First-principles data

| Formula | Symmetry | Case | Method | Remark | Result |
|---|---|---|---|---|---|
| Nb$_{5}$AlSn$_{2}$ intermetallic | C2/c | substitutional Zr on the Nb site (15-fold site), on 1 of 20 sublattice sites | r²SCAN | - | mean distance from the doped site to its 15 nearest neighbours 3.162 Å; change in volume per atom 0.949 % |
| CuAl2-type AgIn$_{2}$ | - | substitutional Ru on the In site, on 1 of 16 sublattice sites | r²SCAN | doubtful: the cells may differ in a second way, such as a distortion that only some of them made, so their differences needn't come from the stated change | mean distance from the doped site to its 15 nearest neighbours 3.346 Å |